DFT results

- HfTiO4 [P1]: DFT-r2SCAN average on-site force constant of Hf 358 N/m, average on-site force constant of Ti 335 N/m, average on-site force constant of O 217 N/m
- MgAl2Te2Se2 [C2], holes: HSE06 with spin–orbit coupling (S²σ/τ)_max at T = 300 K 22 ×10¹⁰ W/(m K² s), (S²σ/τ)_max at T = 600 K 41 ×10¹⁰ W/(m K² s), (S²σ/τ)_max at T = 900 K 50 ×10¹⁰ W/(m K² s)